Computed values

Within revTPSS, Li2O5SiZr (P4/nmm) is found to have an electron effective mass m* of 1.06 m_0.